| compound | space group | functional | volume [Å³ per atom] |
|---|---|---|---|
| titanium tungsten nitride TiWN<sub>2</sub> | R-3m | PBEsol | 10 |